DFT results

Compound	Symmetry	System	Functional	Result
Cd2ZnSe3	P31m	(10-10) surface, 6.3 Å film	HSE06 hybrid DFT	electron affinity 3.64 eV
YPt$_2$Cu	P4/mmm	neutral hydrogen interstitial (H$_{i}$), 32 atoms per supercell	vdW-DF3-opt2	density of states within about 0.4 eV of the Fermi level 0.214 states/eV per atom